Calculated properties

* CdBa$_2$HgO$_4$ (space group #123): revTPSS calculated band gap 0.00 eV